formula & system & theory & remark & E$_{vac}$(modified) − E$_{vac}$(unmodified), each relative to the potential deep in the slab [eV] \\
\hline
rutile SnO$_2$ with 2.3 substitutions per nm² (2 Cl for one O) on its originally clean (110) facet & 1.29 nm² cell & HSE06//r2SCAN+rVV10 & sensitive to the slab's thickness & 0.34 \\
structurally rearranged fluorine-bearing amorphous HfO$_2$ that has adsorbed 5.0 HF molecules per square nanometer & 1.20 nm² cell & r2SCAN+rVV10 & a rebuilt layer, which a real surface needn't reach; one patch of a glass that a learned potential made & -0.09 \\
rearranged bare β-Ga$_2$O$_3$(010) after hydrogen adsorption to a coverage of 14.6 nm⁻² & 1.37 nm² cell & r2SCAN+rVV10 & a rebuilt layer, which a real surface needn't reach & -1.91 \\
initially bare Si0.5Ge0.5(100), with buckled dimers (p(2×2)), after adsorbing 1.6 HCl per nm² & 1.23 nm² cell & HSE06//r2SCAN+rVV10 & one random arrangement of the alloy; r2SCAN+rVV10 missed its lab check on level shifts & 0.31 \\
Si(110), with one H on each top Si atom, after adsorbing 3.2 H per nm² & 1.25 nm² cell & HSE06//r2SCAN+rVV10 & a rebuilt layer, which a real surface needn't reach; r2SCAN+rVV10 missed its lab check on level shifts & 0.05 \\
rearranged form of amorphous Si3N4 with F and NH, after replacing 3.4 N per nm² by 3 F each & 1.16 nm² cell & r2SCAN+rVV10 & a rebuilt layer, which a real surface needn't reach; one patch of a glass that a learned potential made & 0.72 \\
HBr-adsorbed AlN(10$\bar{1}$0) (surface density 2.2 HBr nm⁻², no preadsorbed species) & 0.93 nm² cell & RPBE//r2SCAN+rVV10 & - & 0.98 \\
hydroxylated α-Al2O3(0001), with 15.3 bridging OH per nm², after replacing 15.3 OH per nm² by Cl & 1.37 nm² cell & r2SCAN+rVV10 & a rebuilt layer, which a real surface needn't reach & 2.56 \\
hydroxylated anatase TiO$_2$(001) with 4.7 × 10¹⁴ terminal OH cm⁻² and 6.2 × 10¹⁴ adsorbed HF cm⁻² & 1.28 nm² cell & HSE06//r2SCAN+rVV10 & a rebuilt layer, which a real surface needn't reach & -0.52 \\
GaN(10$\bar{1}$0), bare before modification, with each of 3.0 N per nm² replaced by 3 Cl & 0.99 nm² cell & RPBE//r2SCAN+rVV10 & a rebuilt layer, which a real surface needn't reach & 1.05 \\
F/diamond(100), coverage 11.9 F nm⁻², adsorbed on the clean 2×1 reconstruction with symmetric dimers & 1.01 nm² cell & rev-vdW-DF2//r2SCAN+rVV10 & r2SCAN+rVV10 missed its lab check on level shifts; r2SCAN+rVV10's magnetism here may be an artefact & 1.16 \\
initially bare amorphous InGaZnO4, after adsorbing 12.0 HBr per nm² & 1.16 nm² cell & RPBE//r2SCAN+rVV10 & a rebuilt layer, which a real surface needn't reach; one patch of a glass that a learned potential made & 1.26 \\
hydroxylated bixbyite Y$_2$O$_3$(111), with 3.1 bridging OH per nm², after replacing 3.1 OH per nm² by Cl & 1.94 nm² cell & RPBE//r2SCAN+rVV10 & - & 1.72 \\
1L-MoS$_2$ after adsorption of 5.7 H/nm² & 1.40 nm² cell & HSE06//r2SCAN+rVV10 & this coverage is unstable against its neighbours, or a lower structure was missed & -0.44 \\
hydroxyl-covered (111) facet of bixbyite-structured In$_2$O$_3$ carrying 3.4 bridged OH groups per square nanometer, after taking up 4.5 HCl per square nanometer & 1.78 nm² cell & rev-vdW-DF2//r2SCAN+rVV10 & a rebuilt layer, which a real surface needn't reach & 1.99 \\
initially bare monoclinic ZrO$_2$ ($\bar{1}$11) surface at a HBr coverage of 0.8 nm⁻² & 1.33 nm² cell & r2SCAN+rVV10 & - & 0.18 \\
a rearranged form of hydroxylated hexagonal La2O3(0001), with OH, after adsorbing 3.3 HCl per nm² & 1.20 nm² cell & r2SCAN+rVV10 & a rebuilt layer, which a real surface needn't reach & 2.24 \\
initially bare InP(110), after adsorbing 1.4 H per nm² & 1.47 nm² cell & r2SCAN+rVV10 & this method missed its lab check on level shifts & -0.26 \\
MgO(100), bare before modification, with each of 0.7 O per nm² replaced by 2 Cl & 1.41 nm² cell & rev-vdW-DF2//r2SCAN+rVV10 & - & 1.03 \\